HSE06 predicts that Y2Ge2O7 (P21/c) has a calculated energy band gap of 5.74 eV. HSE06 predicts that rhombohedral Mg2InTaO6 (#146) has a calculated energy band gap of 5.55 eV. HSE06 gives BaSrCaSeO6 (F-43m) a calculated energy band gap of 4.48 eV. HSE06 gives AlSiTe (R-3m) a calculated energy band gap of 1.81 eV. r2SCAN+rVV10 predicts that hexagonal Rb6CdO4 (#186) has a calculated energy band gap of 1.89 eV. HSE06 gives cubic In7AlSb8 (#216) a calculated energy band gap of 0.52 eV. G0W0 with spin-orbit coupling predicts that triclinic Ca3Ga3N5 (#2) has a calculated energy band gap of 3.14 eV. HSE06 gives Sn2O(CN2) (Pccn) a calculated energy band gap of 1.71 eV. HSE06 predicts that tetragonal CaMo2O4 (#119) has a calculated energy band gap of 2.18 eV. r2SCAN predicts that Fe3Rh3Ge2 (Pmmm) has a calculated energy band gap of 0.00 eV. HSE06 with spin-orbit coupling predicts that orthorhombic LaAg2Bi2 (#63) has a calculated energy band gap of 0.00 eV. HSE06 gives monoclinic Sr2Ge2Se5 (#14) a calculated energy band gap of 2.16 eV.